{"compound": "Ta6BaK4Si4O26", "space_group": "Amm2, orthorhombic", "system": "tantalum-site antimony (Sb_Ta)", "method": "the study of a defect (r2SCAN, against HSE06's band edges, with one trapped carrier's self-interaction removed)", "defect's formation energy in mid-gap, under the growth that favours it [eV]": 0.02}
{"compound": "Bi2BaO4", "space_group": "C2/m, monoclinic", "system": "silicon interstitial (Si_i)", "method": "the study of a defect (r2SCAN+rVV10, against HSE06's band edges)", "defect's formation energy in mid-gap, under the growth that favours it [eV]": 2.96, "interstitial's formation energy in mid-gap, from its element [eV]": -3.03}